Simulation summary

formula; symmetry; case; method; remark; mean density of states in a window of roughly ±0.2 eV centred on EF [states/eV per atom]
TaWSi4; -; (010) slab, about 8 Å thick ({001} on the underlying tetragonal axes), with Ge for the outermost Si; DFT (PBE); doubtful; 0.440
MoPt; -; (001) film, about 10 Å thick ({10-10} on the underlying hexagonal axes), with Ge for the outermost Pt; DFT-LDA; -; 0.698
WMo3(010); Immm; 4.4 Å film; DFT (PBE); -; 1.034
WNbO4(010); Cmmm; 14.1 Å film; DFT (PBE); -; 0.491